Computed values

Task: estimate the PBE result for BaB3C3 (Pm-3n).
Answer: magnetic moment 0.00 μB/atom